First-principles data

Calculations on the third transition state in the aqueous cleavage of the Si-O bond of Si(CH3)(OH)2-OSiH3 (a cluster model of a low-k organosilicate) by HF with H3PO4 (3 further explicit waters, etchant at 1 mol/L, its parts already together, associative path; at this point: Si-O breaks) with ωB97M-V/SMD//B3LYP-D4 yield a Si-O WBO (bond to leaving group) of 0.17, an intrinsic atomic orbital partial charge on the central silicon atom of 1.86 e and a net atomic charge of the leaving O from IAO population analysis of -0.87 e. Calculations on the second transition state in the aqueous cleavage of the Si-O bond of Si(OSiH3)3-OH (a cluster model of SiO2) by acid hydrolysis with H3O⁺ (3 further explicit waters, etchant at 1 mol/L, associative path; at this point: Si-O breaks) with ωB97M-V/SMD//B3LYP-D4 yield a Si-O WBO (bond to leaving group) of 0.22, an intrinsic atomic orbital partial charge on the central silicon atom of 1.92 e and a net atomic charge of the leaving O from IAO population analysis of -0.72 e. With ωB97M-V/SMD//B3LYP-D4, we obtain for the third transition state for Si–O bond cleavage in Si(OH)F2-OSiH3 (SiO2 cluster model) by H3PO4 in water (3 further explicit waters, etchant at 1 mol/L, associative path; at this point: Si-O breaks) a Si-O WBO (bond to leaving group) of 0.20, an intrinsic atomic orbital partial charge on the central silicon atom of 2.02 e and a net atomic charge of the leaving O from IAO population analysis of -0.88 e. With ωB97M-V/SMD//B3LYP-D4, we obtain for the first intermediate in the aqueous cleavage of the Si-O bond of Si(OSiH3)(OH)2-OSiH3 (a cluster model of SiO2) by HF (1 further explicit water, etchant at 1 mol/L, associative path; at this point: adduct) a Si-O WBO (bond to leaving group) of 0.69, an intrinsic atomic orbital partial charge on the central silicon atom of 1.93 e, a net atomic charge of the leaving O from IAO population analysis of -1.02 e and a WBI of the newly formed Si–F bond of 0.51. Calculations on the first intermediate in the aqueous cleavage of the Si-O bond of Si(OCH3)2(CH2OC(O)(CH2CH2CH3))-OCH3 by acid hydrolysis with H3O⁺ (3 further explicit waters, etchant at 1 mol/L, associative path; at this point: adduct) with ωB97M-V/SMD//B3LYP-D4 yield a Si-O WBO (bond to leaving group) of 0.74, an intrinsic atomic orbital partial charge on the central silicon atom of 1.74 e and a net atomic charge of the leaving O from IAO population analysis of -0.75 e. With ωB97M-V/SMD//B3LYP-D4, we obtain for the second intermediate in the aqueous cleavage of the Si-O bond of Si(OH)2-O in the ring Si(OH)2O(SiH2O)4 (a cluster model of SiO2) by HF2⁻ (3 further explicit waters, etchant at 1 mol/L, associative path; at this point: adduct) a Si-O WBO (bond to leaving group) of 0.35, an intrinsic atomic orbital partial charge on the central silicon atom of 1.91 e, a net atomic charge of the leaving O from IAO population analysis of -0.88 e and a WBI of the newly formed Si–F bond of 0.52. Calculations on the intermediate in the aqueous cleavage of the Si-O bond of Si(OH)2-O in the ring Si(OH)2O(Si(OH)2O)2 (a cluster model of strained SiO2) by HF (3 further explicit waters, etchant at 1 mol/L, associative path; at this point: adduct) with ωB97M-V/SMD//B3LYP-D4 yield a Si-O WBO (bond to leaving group) of 0.56, an intrinsic atomic orbital partial charge on the central silicon atom of 1.93 e, a net atomic charge of the leaving O from IAO population analysis of -1.05 e and a WBI of the newly formed Si–F bond of 0.49. Calculations on the fifth transition state in the aqueous cleavage of the Si-O bond of SiF3-OB(OH)2 (a cluster model of borosilicate glass) by H3PO4 (3 further explicit waters, etchant at 1 mol/L, associative path; at this point: Si-O breaks and H transfer) with ωB97M-V/SMD//B3LYP-D4 yield a Si-O WBO (bond to leaving group) of 0.09, an intrinsic atomic orbital partial charge on the central silicon atom of 1.99 e and a net atomic charge of the leaving O from IAO population analysis of -0.71 e. With ωB97M-V/SMD//B3LYP-D4, we obtain for the transition state in the aqueous cleavage of the Si-O bond of Si(OSiH3)2(SiH3)-OSiH3 (a cluster model of silicon's native oxide) by water (helped by H3PO4) (3 further explicit waters, etchant at 1 mol/L, direct path with no adduct; at this point: Si-O forms, Si-O breaks and 3 H transfers) a Si-O WBO (bond to leaving group) of 0.41, an intrinsic atomic orbital partial charge on the central silicon atom of 1.47 e, a net atomic charge of the leaving O from IAO population analysis of -0.88 e and a Wiberg index for the partially formed Si-O bond of 0.37. Calculations on the second transition state in the aqueous cleavage of the Si-O bond of Si(CH(CH3)2)(OH)2-OSiH3 (a cluster model of a low-k film or a silane's monolayer) by HF2⁻ (3 further explicit waters, etchant at 1 mol/L, associative path; at this point: Si-O breaks and H transfer) with ωB97M-V/SMD//B3LYP-D4 yield a Si-O WBO (bond to leaving group) of 0.38, an intrinsic atomic orbital partial charge on the central silicon atom of 1.80 e and a net atomic charge of the leaving O from IAO population analysis of -0.91 e. Calculations on the second transition state for cleavage of the Si–O bond in the SiO2 cluster model SiF3-OSi(OH)3 by OH⁻ in water (3 further explicit waters, etchant at 1 mol/L, associative path; at this point: Si-O forms) with ωB97M-V/SMD//B3LYP-D4 yield a Si-O WBO (bond to leaving group) of 0.61, an intrinsic atomic orbital partial charge on the central silicon atom of 1.99 e, a net atomic charge of the leaving O from IAO population analysis of -1.04 e and a Wiberg index for the partially formed Si-O bond of 0.09. Calculations on the second transition state for cleavage of the Si–O bond in the SiO2 cluster model Si(OH)2F-OSi(OH)3 by OH⁻ in water (no further explicit waters, etchant at 1 mol/L, associative path; at this point: Si-O breaks) with ωB97M-V/SMD//B3LYP-D4 yield a Si-O WBO (bond to leaving group) of 0.17, an intrinsic atomic orbital partial charge on the central silicon atom of 1.96 e and a net atomic charge of the leaving O from IAO population analysis of -1.12 e.